DFT results

r2SCAN run on AgIn2PN4 (space group Pmn2_1) finished: V/N = 13.2 Å³ per atom
r2SCAN run on Si2TeO7 (space group Pa-3) finished: V/N = 13.3 Å³ per atom
r2SCAN run on Ti2AlC (space group R-3m) finished: V/N = 14.4 Å³ per atom
r2SCAN run on HoBeGe (space group P6_3/mmc) finished: V/N = 17.6 Å³ per atom
r2SCAN run on InAl3Sb3As (space group Pmc2_1) finished: V/N = 28.9 Å³ per atom
rev-vdW-DF2 run on GaAl3N4 (space group P6_3mc) finished: V/N = 10.8 Å³ per atom
r2SCAN+rVV10 run on La3BiN (space group Cmcm) finished: V/N = 28.9 Å³ per atom
r2SCAN run on gadolinium nickelate (GdNiO3) (space group Pnma) finished: V/N = 10.8 Å³ per atom